Crystal & Symmetry & Theory & Remark & Hole mass (harmonic mean over directions) [m_e] \\
\hline
ordered SrHf$_{0.5}$Ti$_{0.5}$O$_{3}$ & Amm2 & LAK & doubtful & 1.425 \\
O$_{3}$PbTi & P4mm & GGA-PBEsol & - & 0.467 \\